Simulation summary

* MnSnNSb [P3m1]: PBEsol mean Fermi velocity ⟨v_F⟩ 3.509 10⁵ m/s, maximum spin magnetic moment on a single atom 3.011 Bohr magnetons